DFT results

6R-TaSe2 (#160)
functional: r2SCAN+D3(BJ)
density of electronic states g(E) within roughly 0.4 eV on either side of the Fermi level: 0.529 states/eV per atom